| formula | symmetry | theory | remark | formation energy [eV/atom] |
|---|---|---|---|---|
| WReSeTe3 | Pm | optB88-vdW | - | -0.07 |
| AgHgH3 | Pm-3m | PET-MAD-S 1.6 (machine-learned potential) | - | 0.74 |
| LaY2GaO6 | P3m1 | DFT (PBE) | - | -2.85 |
| NbW3S7Se | P3m1 | optB88-vdW | doubtful: it includes the strain energy of another functional's geometry | -1.03 |
| InSb3Se2Te4 | R3m | PBE+D3(BJ) | - | -0.21 |
| SiGe7 | Amm2 | MS2 | doubtful: it includes the strain energy of another functional's geometry | 0.11 |
| Tl3ClBr2 | P-6m2 | DFT (PBEsol) | - | -0.90 |
| HoFe2Sn2 | I4/mmm | DFT (r2SCAN) | doubtful: it includes the strain energy of another functional's geometry | -0.17 |